Simulation summary

crystal  symmetry  method  mean atomic volume [Å^3/atom]
NbWTe4  P-6m2  rVV10  27.4